Calculated properties

Compound & Case & Method & Remark & Result \\
\hline
Al vacancy near the interface of pseudomorphic Al$_{0.25}$Ga$_{0.75}$N on GaN(0001) & Ga-polar (0001) GaN/Al$_{0.25}$Ga$_{0.75}$N interface 1, 1.6 Å into the Al$_{0.25}$Ga$_{0.75}$N, site with 4 N bonds & HSE06 & one site in one model; this method missed its lab check; includes rebonding & Franck–Condon (vertical) charge transition level, -2 → -3, above the GaN valence band edge 2.90 eV; structural relaxation energy after vertical charging, q = -2 to q = -3 0.78 eV; Franck–Condon (vertical) charge transition level, -3 → -2, above the GaN valence band edge 1.53 eV; structural relaxation energy after vertical charging, q = -3 to q = -2 0.59 eV; total mass-weighted displacement, -2/-3 2.8 amu^½ Å \\
Ga at the Si site near the SiO$_{2}$-on-GaN polar-face interfaces & 2.0 Å inside the a-SiO$_{2}$ layer, measured from interface 2 with the N-face (000$\bar{1}$) of GaN, site bonded to 1 N atoms and 3 O atoms & HSE06 & one site in one model; this method missed its lab check; includes rebonding & Franck–Condon (vertical) charge transition level, 0 → -1, above the GaN valence band edge 2.18 eV; structural relaxation energy after vertical charging, q = 0 to q = -1 1.05 eV; Franck–Condon (vertical) charge transition level, -1 → 0, above the GaN valence band edge 0.09 eV; structural relaxation energy after vertical charging, q = -1 to q = 0 1.05 eV; total mass-weighted displacement, 0/-1 9.0 amu^½ Å \\